DFT results

NaSrAg2Te4 (space group I4mm) by r2SCAN+rVV10 → interband ε2 at 3 eV 3.6, interband ε2 at 5 eV 9.3
Bi2Ba4P (space group C2/m, monoclinic) by r2SCAN+rVV10 → average Bader charge of Ba 1.24 e, average Bader charge of Bi -1.55 e, average Bader charge of P -1.84 e
BaMoRuP2 (space group I-4m2) by r2SCAN meta-GGA → EFG tensor eigenvalue Vzz for Ba -11.5 ×10²¹ V/m², EFG asymmetry parameter η at the Ba site 0.00, magnitude of CQ(Ba) 65.8 MHz, position of the highest-frequency peak in the barium NQR spectrum 32.9 MHz, EFG tensor eigenvalue Vzz for Mo 10.0 ×10²¹ V/m², EFG asymmetry parameter η at the Mo site 0.00
Sc2NiRhIn4 (space group Amm2) by r2SCAN meta-GGA → real part of the dielectric constant at a wavelength of 633 nm 0.54, Im(ε) at 633 nm 17
C4H10Cl2FeN2 (space group C2/c, monoclinic) by r2SCAN+rVV10 → fully spin-polarised energy range at the top of the valence band 1.23 eV, spin splitting between the conduction band edges 1.94 eV
Na4GeO4 (sodium orthogermanate) (space group P-1, triclinic) by r2SCAN meta-GGA → density of states effective mass for electrons 0.43 m0, effective conduction band density of states (300 K) 7e+18 per cm³, energy difference between the first and second conduction bands 2.16 eV, hole eff. mass 17 m0, hole DOS mass mdh 20 m0, effective valence band density of states (300 K) 2.2e+21 per cm³
Er5Ni3Al3Ge4 (space group Pmmn) by r2SCAN meta-GGA → average Bader volume of Er 15.7 Å^3, average Bader volume of Ni 18.1 Å^3, average Bader volume of Al 13.6 Å^3, average Bader volume of Ge 23.9 Å^3
PtPdV (space group Cmcm, orthorhombic) by r2SCAN meta-GGA → site-averaged V spin moment (incl. induced contributions) 1.39 Bohr magnetons
ZnLiCsCl4 (space group P2_1/m, monoclinic) by r2SCAN+rVV10 → me* at 5° from the ab-plane normal 0.44 m0, effective electron mass in the b direction 0.47 m0, effective electron mass at 5° to the a direction 0.53 m0
Zn4Rh2La (space group P4_2/mnm, tetragonal) by r2SCAN meta-GGA → EFG tensor eigenvalue Vzz for Zn 5.84 ×10²¹ V/m², EFG asymmetry parameter η at the Zn site 0.47, magnitude of CQ(Zn) 17.2 MHz, position of the highest-frequency peak in the zinc NQR spectrum 4.96 MHz
Ga2CuPd4Y (space group R-3m, rhombohedral) by r2SCAN meta-GGA → average volume per atom 16 Å3/atom
C5H6AgClN4O6 (space group P-1, triclinic) by r2SCAN+rVV10 → enthalpy of formation -0.3 eV atom⁻¹
CdK4P2 (space group R-3m, rhombohedral) by r2SCAN+rVV10 shifted to the HSE06 gap → calculated E_onset − Eg 0.69 eV, lowest photon energy with direct absorption coefficient α_dir ≥ 10 μm⁻¹ 2.60 eV, coefficient of direct absorption for 589 nm light 0.40 per μm, ideal solar cell efficiency for a 0.5 μm thick absorber with direct absorption only 14.0 %
ordered In0.75Al0.25Sb (space group I-42m, tetragonal) by r2SCAN+rVV10 → per-atom electron population of the occupied In(5s) states 1.1, occupied In 5s band centre relative to the VBM -5.90 eV, per-atom electron population of the occupied In(5p) states 1.8, per-atom electron population of the occupied Al(3p) states 1.9, per-atom electron population of the occupied Sb(5s) states 1.5, occupied Sb 5s band centre relative to the VBM -9.37 eV
UBaCsSe4 (space group Cmcm, orthorhombic) by r2SCAN+rVV10 → average volume per atom 35 Å3/atom
ZrV8W3 (space group P3m1) by r2SCAN meta-GGA → average Bader charge of Zr 1.33 e, average Bader charge of V 0.13 e, average Bader charge of W -0.79 e
CeLaRb2Te4 (space group P2/m, monoclinic) by r2SCAN+rVV10 → average volume per atom 40 Å3/atom
FeMn3 (space group Cmcm, orthorhombic) by r2SCAN meta-GGA → 3d-projected local density of states at the Fermi level per eV per manganese atom 0.38, 3d-projected local density of states at the Fermi level per eV per iron atom 0.81
W2V3Ti (space group P-3m1, trigonal) by r2SCAN meta-GGA → calculated band-gap energy 0.0 eV
Ti2AgSn (space group P4/mmm) by r2SCAN meta-GGA → interband ε2 at 0.5 eV 24, interband ε2 at 0.75 eV 28, interband ε2 at 1 eV 34, interband ε2 at 1.25 eV 31, interband ε2 at 1.5 eV 24, interband ε2 at 2 eV 18
C12H24CaCl2N6O7 (space group C2) by r2SCAN+rVV10 → E_above_hull 126 meV/atom, cohesive energy per atom 4.50 eV atom⁻¹, mass per unit volume 1.60 g cm⁻³
Al6CrTi (space group P4/mmm, tetragonal) by r2SCAN meta-GGA → real part of the dielectric constant at a wavelength of 633 nm 3.4, Im(ε) at 633 nm 28
K2CsSbF6 (space group R3, rhombohedral) by HSE06 hybrid DFT → calculated direct gap Eg^dir 5.80 eV, calculated band gap including spin-orbit coupling 5.78 eV, calculated minimum vertical band gap in the presence of SOC 5.78 eV
CdPoI (space group C2/m, monoclinic) by r2SCAN+rVV10 → effective mass of electrons 0.23 m0